1. Y6RhSe5 [C2/m]: r²SCAN volume 24.4 Å³/atom
2. Hf7SnO15 [P21, monoclinic]: r²SCAN volume 12.1 Å³/atom
3. ScZr7C8 [Fm-3m, cubic]: r²SCAN volume 13.0 Å³/atom
4. Sc3O [P-3m1]: SCAN volume 18.9 Å³/atom